Formula, Case, Functional, Remark, Mean ICOHP for H-Ge pairs where the added H binds to 1 Ge [eV], "ICOBI bond index of the H–Ge bonds, averaged over added H with Ge coordination number 1"
"initially bare Ge(100), with buckled dimers (p(2×2)), after adsorbing 0.8 HF per nm²", 1.28 nm² cell, r2SCAN+rVV10, from a provisional projection, -6.04, 0.93
"initially bare Si0.5Ge0.5(100), with buckled dimers (p(2×2)), after adsorbing 1.6 HCl per nm²", surface unit cell of 1.23 nm², r2SCAN+rVV10, from a provisional projection; one random arrangement of the alloy, -6.09, 0.94